DFT results

Al(CH$_{3}$CH(CH$_{2}$)CH$_{3}$)2F surface species on the Al-terminated (100) facet of NiAl; rev-vdW-DF2 (remark: this method missed its lab check on binding energies; some starts fell apart, so it may be short-lived); Gibbs adsorption energy within the harmonic approximation at 200 °C and 10 Pa: -1.00 eV; Gibbs adsorption energy within the harmonic approximation at 300 °C and 10 Pa: -0.70 eV; Gibbs adsorption energy within the harmonic approximation at 400 °C and 10 Pa: -0.41 eV
CH3C(CH3)NCHCH2 adsorbed on Al-terminated Ni2Al3(10-11); RPBE//rev-vdW-DF2 (remark: the same calculation in rev-vdW-DF2 missed its lab check on binding energies); Gibbs adsorption energy within the harmonic approximation at 200 °C and 10 Pa: -0.06 eV; Gibbs adsorption energy within the harmonic approximation at 300 °C and 10 Pa: 0.27 eV; Gibbs adsorption energy within the harmonic approximation at 400 °C and 10 Pa: 0.59 eV
SiBrI3 adsorbed on Si-terminated C49-TiSi2(021) (axes a < c < b); rev-vdW-DF2 (remark: this method missed its lab check on binding energies; some starts fell apart, so it may be short-lived); Gibbs adsorption energy within the harmonic approximation at 200 °C and 10 Pa: 0.75 eV; Gibbs adsorption energy within the harmonic approximation at 300 °C and 10 Pa: 1.03 eV; Gibbs adsorption energy within the harmonic approximation at 400 °C and 10 Pa: 1.29 eV
CH$_{3}$C(CH$_{2}$)NH$_{2}$ adsorbed on the (010) surface of NiSi with mixed Ni/Si termination (lattice parameters b < a < c); r2SCAN+rVV10//rev-vdW-DF2 (remark: the same calculation in rev-vdW-DF2 missed its lab check on binding energies); Gibbs adsorption energy within the harmonic approximation at 200 °C and 10 Pa: -1.31 eV; Gibbs adsorption energy within the harmonic approximation at 300 °C and 10 Pa: -1.01 eV; Gibbs adsorption energy within the harmonic approximation at 400 °C and 10 Pa: -0.70 eV
Hhfac adsorbed on Rh(100), Hhfac: hexafluoroacetylacetone (enol); rev-vdW-DF2 (remark: this method missed its lab check on binding energies); Gibbs adsorption energy within the harmonic approximation at 200 °C and 10 Pa: -0.94 eV; Gibbs adsorption energy within the harmonic approximation at 300 °C and 10 Pa: -0.62 eV; Gibbs adsorption energy within the harmonic approximation at 400 °C and 10 Pa: -0.32 eV
TaCp(CO)4 adsorbed on N-terminated ε-TaN(10-11); r2SCAN+rVV10//rev-vdW-DF2 (remark: the same calculation in rev-vdW-DF2 missed its lab check on binding energies); Gibbs adsorption energy within the harmonic approximation at 200 °C and 10 Pa: -2.89 eV; Gibbs adsorption energy within the harmonic approximation at 300 °C and 10 Pa: -2.55 eV; Gibbs adsorption energy within the harmonic approximation at 400 °C and 10 Pa: -2.23 eV
Ir(C2H4)2Cp adsorbed on Ir(100); r2SCAN+rVV10//rev-vdW-DF2 (remark: the same calculation in rev-vdW-DF2 missed its lab check on binding energies); Gibbs adsorption energy within the harmonic approximation at 200 °C and 10 Pa: -0.69 eV; Gibbs adsorption energy within the harmonic approximation at 300 °C and 10 Pa: -0.42 eV; Gibbs adsorption energy within the harmonic approximation at 400 °C and 10 Pa: -0.14 eV
CH3NC(CH3)NCH2 adsorbed on Al/Ru-terminated RuAl(110); optB88-vdW//rev-vdW-DF2 (remark: the same calculation in rev-vdW-DF2 missed its lab check on binding energies); Gibbs adsorption energy within the harmonic approximation at 200 °C and 10 Pa: -1.57 eV; Gibbs adsorption energy within the harmonic approximation at 300 °C and 10 Pa: -1.27 eV; Gibbs adsorption energy within the harmonic approximation at 400 °C and 10 Pa: -0.97 eV
SiF$_{3}$CH$_{3}$ on the Si/Ti-terminated (0001) surface of Ti$_{5}$Si$_{3}$; optB88-vdW//rev-vdW-DF2 (remark: the same calculation in rev-vdW-DF2 missed its lab check on binding energies; the program warned about an electronic state); Gibbs adsorption energy within the harmonic approximation at 200 °C and 10 Pa: -0.13 eV; Gibbs adsorption energy within the harmonic approximation at 300 °C and 10 Pa: 0.13 eV; Gibbs adsorption energy within the harmonic approximation at 400 °C and 10 Pa: 0.39 eV
Si-terminated HfSi(210) (lattice constants b < c < a) with adsorbed CH$_{3}$F; optB88-vdW//rev-vdW-DF2 (remark: the same calculation in rev-vdW-DF2 missed its lab check on binding energies); Gibbs adsorption energy within the harmonic approximation at 200 °C and 10 Pa: 0.42 eV; Gibbs adsorption energy within the harmonic approximation at 300 °C and 10 Pa: 0.63 eV; Gibbs adsorption energy within the harmonic approximation at 400 °C and 10 Pa: 0.84 eV
CH$_{3}$NCH$_{2}$ adsorbed on the (110) facet of Mo$_{5}$Si$_{3}$ with Si as the terminating layer; optB88-vdW//rev-vdW-DF2 (remark: the same calculation in rev-vdW-DF2 missed its lab check on binding energies); Gibbs adsorption energy within the harmonic approximation at 200 °C and 10 Pa: -0.85 eV; Gibbs adsorption energy within the harmonic approximation at 300 °C and 10 Pa: -0.56 eV; Gibbs adsorption energy within the harmonic approximation at 400 °C and 10 Pa: -0.27 eV
Co(EtCp)2 adsorbed on Co/Si-terminated CoSi2(110); optB88-vdW//rev-vdW-DF2 (remark: the same calculation in rev-vdW-DF2 missed its lab check on binding energies); Gibbs adsorption energy within the harmonic approximation at 200 °C and 10 Pa: -0.33 eV; Gibbs adsorption energy within the harmonic approximation at 300 °C and 10 Pa: -0.03 eV; Gibbs adsorption energy within the harmonic approximation at 400 °C and 10 Pa: 0.28 eV
Al(CH3CH(CH2)CH3)3 adsorbed on Al/Cu-terminated θ-CuAl2(101); rev-vdW-DF2 (remark: this method missed its lab check on binding energies; some starts fell apart, so it may be short-lived); Gibbs adsorption energy within the harmonic approximation at 200 °C and 10 Pa: 0.24 eV; Gibbs adsorption energy within the harmonic approximation at 300 °C and 10 Pa: 0.52 eV; Gibbs adsorption energy within the harmonic approximation at 400 °C and 10 Pa: 0.80 eV
HCOOH adsorbed on the Pt(111) surface; optB88-vdW//rev-vdW-DF2 (remark: the same calculation in rev-vdW-DF2 missed its lab check on binding energies); Gibbs adsorption energy within the harmonic approximation at 200 °C and 10 Pa: 0.55 eV; Gibbs adsorption energy within the harmonic approximation at 300 °C and 10 Pa: 0.79 eV; Gibbs adsorption energy within the harmonic approximation at 400 °C and 10 Pa: 1.03 eV
CH$_{3}$CCH on Al-terminated ZrAl$_{3}$(110) with the ZrAl₃-type (D0₂₃) structure; rev-vdW-DF2 (remark: this method missed its lab check on binding energies); Gibbs adsorption energy within the harmonic approximation at 200 °C and 10 Pa: -1.07 eV; Gibbs adsorption energy within the harmonic approximation at 300 °C and 10 Pa: -0.81 eV; Gibbs adsorption energy within the harmonic approximation at 400 °C and 10 Pa: -0.54 eV
MoO$_{2}$Br on the Mo/Si-terminated (110) surface of tetragonal MoSi$_{2}$; RPBE//rev-vdW-DF2 (remark: the same calculation in rev-vdW-DF2 missed its lab check on binding energies); Gibbs adsorption energy within the harmonic approximation at 200 °C and 10 Pa: -1.64 eV; Gibbs adsorption energy within the harmonic approximation at 300 °C and 10 Pa: -1.34 eV; Gibbs adsorption energy within the harmonic approximation at 400 °C and 10 Pa: -1.05 eV
CH$_{3}$NCCH$_{2}$ on Al/Cu-terminated η2-CuAl(001) (axis setting b < c < a); r2SCAN+rVV10//rev-vdW-DF2 (remark: the same calculation in rev-vdW-DF2 missed its lab check on binding energies); Gibbs adsorption energy within the harmonic approximation at 200 °C and 10 Pa: -1.40 eV; Gibbs adsorption energy within the harmonic approximation at 300 °C and 10 Pa: -1.10 eV; Gibbs adsorption energy within the harmonic approximation at 400 °C and 10 Pa: -0.80 eV